| Crystal | Symmetry | Method | Formation energy from the elements [eV/atom] |
|---|---|---|---|
| Cu2MnSiTe4 | I-42m, no. 121 | r2SCAN+rVV10 | -0.2 |
| GaF3·3H2O | R3m, no. 160 | r2SCAN+rVV10 | -1.7 |
| Cs3Ce3MnS8 | R-3m, no. 166 | r2SCAN+rVV10 | -1.8 |
| LaCu6Al5 | Fddd | r2SCAN | -0.4 |
| Cs3LuSb2O6 | P-3m1 | r2SCAN | -2.1 |
| PbIn2GaBr5 | Cmc21 | r2SCAN+rVV10 | -0.7 |
| RaSr(O2)2 | C2/m, no. 12 | r2SCAN | -2.0 |
| Co2CrTi3(PO4)6 | R3 | r2SCAN+U | -2.6 |